Calculated properties

GGA-PBEsol run on Co1 Ir2 Y2 (Immm) finished: electronic DOS in a window of about ±0.2 eV centered on the Fermi energy = 1.083 states/eV per atom, spin polarization near the Fermi level = -43.36 %, largest on-site spin moment = 1.132 μ_B, local orbital moment on the most magnetic species = 0.108 μ_B